Calculated properties

We ran DFT (PBE) on fluorite-type Ga2Pt and found that its density of states N(E) averaged over approximately E_F ± 0.2 eV is 0.418 states/eV per atom and its mean Fermi velocity ⟨v_F⟩ is 9.901 10⁵ m/s.